Simulation summary

| Crystal | Space group | Method | Result |
|---|---|---|---|
| intermetallic Sc₅Rh₆Zn | No. 71 | r2SCAN | bare Drude plasma energy 4.07 eV; lowest unscreened intraband plasma energy over electric-field directions 3.74 eV; lowest plasmon frequency 11.71 eV; localised surface plasmon Q factor (−ε_1/ε_2) for 633 nm light 0.44; solar-weighted absorptance of an optically thick sample 41 %; fraction of daylight transmitted by a 10-nm-thick film 39 % |
| intermetallic Sc₅Rh₆Al | No. 71 | r2SCAN | bare Drude plasma energy 3.38 eV; lowest unscreened intraband plasma energy over electric-field directions 3.26 eV; lowest plasmon frequency 12.33 eV; localised surface plasmon Q factor (−ε_1/ε_2) for 633 nm light 0.41; solar-weighted absorptance of an optically thick sample 42 %; fraction of daylight transmitted by a 10-nm-thick film 41 % |
| intermetallic MgRhSn₄ | No. 140 | r2SCAN | bare Drude plasma energy 4.41 eV; lowest unscreened intraband plasma energy over electric-field directions 3.42 eV; lowest plasmon frequency 14.04 eV; localised surface plasmon Q factor (−ε_1/ε_2) for 633 nm light 0.14; solar-weighted absorptance of an optically thick sample 36 %; fraction of daylight transmitted by a 10-nm-thick film 17 % |
| intermetallic Pd₂Au₅Zn₅ | No. 12 | r2SCAN | bare Drude plasma energy 6.87 eV; lowest unscreened intraband plasma energy over electric-field directions 6.08 eV; localised surface plasmon Q factor (−ε_1/ε_2) for 633 nm light 2.3; solar-weighted absorptance of an optically thick sample 21 %; fraction of daylight transmitted by a 10-nm-thick film 43 %; bandwidth of hyperbolic dispersion 0.00 eV |
| intermetallic Sc₂Hf₃Al | No. 65 | r2SCAN | bare Drude plasma energy 3.06 eV; lowest unscreened intraband plasma energy over electric-field directions 2.84 eV; lowest plasmon frequency 14.81 eV; localised surface plasmon Q factor (−ε_1/ε_2) for 633 nm light 0.40; solar-weighted absorptance of an optically thick sample 39 %; fraction of daylight transmitted by a 10-nm-thick film 27 % |
| La2Pd3Ge5 | Ibam | r2SCAN | bare Drude plasma energy 3.25 eV; lowest unscreened intraband plasma energy over electric-field directions 2.33 eV; localised surface plasmon Q factor (−ε_1/ε_2) for 633 nm light 0.07; solar-weighted absorptance of an optically thick sample 42 %; fraction of daylight transmitted by a 10-nm-thick film 27 %; average imaginary part of the interband relative permittivity (800–2500 nm) 37 |
| Sr₃Pa₂ZrN₆ (strontium protactinium zirconium nitride) | No. 12 | r2SCAN | bare Drude plasma energy 2.73 eV; lowest unscreened intraband plasma energy over electric-field directions 2.26 eV; lowest plasmon frequency 1.68 eV; transparency window width above the plasmon energy 0.00 eV; solar-weighted absorptance of an optically thick sample 69 %; fraction of daylight transmitted by a 10-nm-thick film 69 % |
| YbMn₂Si₂ (ytterbium manganese silicide) | No. 139 | r2SCAN | bare Drude plasma energy 1.94 eV; lowest plasmon frequency 16.46 eV; solar-weighted absorptance of an optically thick sample 52 %; fraction of daylight transmitted by a 10-nm-thick film 20 %; bandwidth of hyperbolic dispersion 0.00 eV; average imaginary part of the interband relative permittivity (800–2500 nm) 20 |
| CHfSZr | No. 186 | r2SCAN | bare Drude plasma energy 3.34 eV; lowest unscreened intraband plasma energy over electric-field directions 2.51 eV; lowest plasmon frequency 21.30 eV; localised surface plasmon Q factor (−ε_1/ε_2) for 633 nm light 0.14; solar-weighted absorptance of an optically thick sample 46 %; fraction of daylight transmitted by a 10-nm-thick film 41 % |
| YRh₂Si (yttrium rhodium silicide) | No. 63 | r2SCAN | bare Drude plasma energy 3.56 eV; lowest unscreened intraband plasma energy over electric-field directions 2.95 eV; lowest plasmon frequency 13.86 eV; localised surface plasmon Q factor (−ε_1/ε_2) for 633 nm light 0.07; solar-weighted absorptance of an optically thick sample 42 %; fraction of daylight transmitted by a 10-nm-thick film 22 % |
| Pd₃PtAl₃Ge (palladium platinum aluminum germanide) | No. 146 | r2SCAN | bare Drude plasma energy 4.37 eV; lowest unscreened intraband plasma energy over electric-field directions 4.27 eV; lowest plasmon frequency 18.65 eV; solar-weighted absorptance of an optically thick sample 46 %; fraction of daylight transmitted by a 10-nm-thick film 21 %; bandwidth of hyperbolic dispersion 0.00 eV |
| intermetallic CuAg₅ | No. 123 | r2SCAN | bare Drude plasma energy 8.90 eV; lowest unscreened intraband plasma energy over electric-field directions 8.79 eV; localised surface plasmon Q factor (−ε_1/ε_2) for 633 nm light 11; solar-weighted absorptance of an optically thick sample 11 %; fraction of daylight transmitted by a 10-nm-thick film 59 %; bandwidth of hyperbolic dispersion 0.00 eV |
| intermetallic Hf₄CuIn | No. 123 | r2SCAN | bare Drude plasma energy 3.42 eV; lowest unscreened intraband plasma energy over electric-field directions 2.64 eV; lowest plasmon frequency 15.66 eV; solar-weighted absorptance of an optically thick sample 45 %; fraction of daylight transmitted by a 10-nm-thick film 19 %; bandwidth of hyperbolic dispersion 0.00 eV |
| Cu8Ga | I4/mmm | r2SCAN | bare Drude plasma energy 8.20 eV; lowest unscreened intraband plasma energy over electric-field directions 8.02 eV; lowest plasmon frequency 11.14 eV; localised surface plasmon Q factor (−ε_1/ε_2) for 633 nm light 2.6; solar-weighted absorptance of an optically thick sample 18 %; fraction of daylight transmitted by a 10-nm-thick film 45 % |
| intermetallic Pd₅Al₂ | No. 72 | r2SCAN | bare Drude plasma energy 4.61 eV; lowest unscreened intraband plasma energy over electric-field directions 4.35 eV; lowest plasmon frequency 15.95 eV; localised surface plasmon Q factor (−ε_1/ε_2) for 633 nm light 0.29; solar-weighted absorptance of an optically thick sample 36 %; fraction of daylight transmitted by a 10-nm-thick film 27 % |
| NdB6 | Pm-3m | r2SCAN | bare Drude plasma energy 5.95 eV; lowest plasmon frequency 1.97 eV; transparency window width above the plasmon energy 0.29 eV; localised surface plasmon Q factor (−ε_1/ε_2) for 633 nm light 0.10; solar-weighted absorptance of an optically thick sample 41 %; fraction of daylight transmitted by a 10-nm-thick film 84 % |
| intermetallic LuNiSn | No. 62 | r2SCAN | bare Drude plasma energy 3.87 eV; lowest unscreened intraband plasma energy over electric-field directions 3.46 eV; lowest plasmon frequency 15.11 eV; solar-weighted absorptance of an optically thick sample 49 %; fraction of daylight transmitted by a 10-nm-thick film 32 %; bandwidth of hyperbolic dispersion 0.00 eV |
| LaPd3Zn9 | C2/m | r2SCAN | bare Drude plasma energy 4.47 eV; lowest unscreened intraband plasma energy over electric-field directions 4.18 eV; lowest plasmon frequency 12.16 eV; localised surface plasmon Q factor (−ε_1/ε_2) for 633 nm light 0.76; solar-weighted absorptance of an optically thick sample 29 %; fraction of daylight transmitted by a 10-nm-thick film 30 % |
| NOTi₃ | No. 161 | r2SCAN | bare Drude plasma energy 3.08 eV; lowest unscreened intraband plasma energy over electric-field directions 2.99 eV; lowest plasmon frequency 13.72 eV; solar-weighted absorptance of an optically thick sample 45 %; fraction of daylight transmitted by a 10-nm-thick film 25 %; bandwidth of hyperbolic dispersion 0.00 eV |
| Mg4PdCu3 | P4/mmm | r2SCAN | bare Drude plasma energy 8.03 eV; lowest unscreened intraband plasma energy over electric-field directions 7.91 eV; lowest plasmon frequency 11.95 eV; localised surface plasmon Q factor (−ε_1/ε_2) for 633 nm light 1.2; solar-weighted absorptance of an optically thick sample 18 %; fraction of daylight transmitted by a 10-nm-thick film 29 % |
| intermetallic Ti₃Pt₂In₃ | No. 189 | r2SCAN | bare Drude plasma energy 2.98 eV; lowest unscreened intraband plasma energy over electric-field directions 1.88 eV; lowest plasmon frequency 13.07 eV; localised surface plasmon Q factor (−ε_1/ε_2) for 633 nm light 0.04; solar-weighted absorptance of an optically thick sample 41 %; fraction of daylight transmitted by a 10-nm-thick film 22 % |
| intermetallic BaAuGa₁₁ | No. 12 | r2SCAN | bare Drude plasma energy 5.81 eV; lowest unscreened intraband plasma energy over electric-field directions 5.26 eV; lowest plasmon frequency 12.75 eV; localised surface plasmon Q factor (−ε_1/ε_2) for 633 nm light 0.96; solar-weighted absorptance of an optically thick sample 20 %; fraction of daylight transmitted by a 10-nm-thick film 10 % |
| CNSc₆Zn₂ | No. 225 | r2SCAN | bare Drude plasma energy 1.78 eV; lowest plasmon frequency 13.71 eV; solar-weighted absorptance of an optically thick sample 56 %; fraction of daylight transmitted by a 10-nm-thick film 21 %; average imaginary part of the interband relative permittivity (800–2500 nm) 14 |
| SrMg2PtGa | I4mm | r2SCAN | bare Drude plasma energy 5.41 eV; lowest unscreened intraband plasma energy over electric-field directions 5.21 eV; lowest plasmon frequency 10.93 eV; localised surface plasmon Q factor (−ε_1/ε_2) for 633 nm light 1.2; solar-weighted absorptance of an optically thick sample 31 %; fraction of daylight transmitted by a 10-nm-thick film 40 % |
| Ca4Ag2Sn | R-3m | r2SCAN | bare Drude plasma energy 3.16 eV; lowest unscreened intraband plasma energy over electric-field directions 3.06 eV; lowest plasmon frequency 10.51 eV; localised surface plasmon Q factor (−ε_1/ε_2) for 633 nm light 0.47; solar-weighted absorptance of an optically thick sample 41 %; fraction of daylight transmitted by a 10-nm-thick film 35 % |
| intermetallic Rh₃CuZn₄ | No. 139 | r2SCAN | bare Drude plasma energy 5.41 eV; lowest unscreened intraband plasma energy over electric-field directions 4.91 eV; lowest plasmon frequency 13.44 eV; localised surface plasmon Q factor (−ε_1/ε_2) for 633 nm light 0.26; solar-weighted absorptance of an optically thick sample 40 %; fraction of daylight transmitted by a 10-nm-thick film 27 % |
| BiLa₃NSe | No. 11 | r2SCAN+rVV10 | bare Drude plasma energy 2.05 eV; lowest unscreened intraband plasma energy over electric-field directions 1.75 eV; lowest plasmon frequency 11.76 eV; solar-weighted absorptance of an optically thick sample 70 %; fraction of daylight transmitted by a 10-nm-thick film 50 %; bandwidth of hyperbolic dispersion 0.00 eV |
| Y2Pt3AuSi4 | P-4m2 | r2SCAN | bare Drude plasma energy 5.29 eV; lowest unscreened intraband plasma energy over electric-field directions 4.14 eV; lowest plasmon frequency 18.32 eV; localised surface plasmon Q factor (−ε_1/ε_2) for 633 nm light 0.19; solar-weighted absorptance of an optically thick sample 44 %; fraction of daylight transmitted by a 10-nm-thick film 41 % |
| intermetallic W₂Ir₃Ga | No. 123 | r2SCAN | bare Drude plasma energy 5.99 eV; lowest unscreened intraband plasma energy over electric-field directions 4.97 eV; solar-weighted absorptance of an optically thick sample 40 %; fraction of daylight transmitted by a 10-nm-thick film 15 %; bandwidth of hyperbolic dispersion 0.00 eV; average imaginary part of the interband relative permittivity (800–2500 nm) 31 |
| intermetallic HfRh₄Zn₂Ga | No. 123 | r2SCAN | bare Drude plasma energy 3.87 eV; lowest plasmon frequency 14.32 eV; solar-weighted absorptance of an optically thick sample 48 %; fraction of daylight transmitted by a 10-nm-thick film 22 %; bandwidth of hyperbolic dispersion 0.00 eV; average imaginary part of the interband relative permittivity (800–2500 nm) 24 |
| Mg2InBi2 | P4/mbm | r2SCAN+rVV10 | bare Drude plasma energy 5.14 eV; lowest unscreened intraband plasma energy over electric-field directions 3.27 eV; lowest plasmon frequency 11.86 eV; localised surface plasmon Q factor (−ε_1/ε_2) for 633 nm light 0.07; solar-weighted absorptance of an optically thick sample 33 %; fraction of daylight transmitted by a 10-nm-thick film 11 % |
| intermetallic Na₅Sr₃ | No. 123 | r2SCAN | bare Drude plasma energy 3.94 eV; lowest plasmon frequency 5.45 eV; localised surface plasmon Q factor (−ε_1/ε_2) for 633 nm light 4.0; solar-weighted absorptance of an optically thick sample 16 %; fraction of daylight transmitted by a 10-nm-thick film 74 %; bandwidth of hyperbolic dispersion 0.00 eV |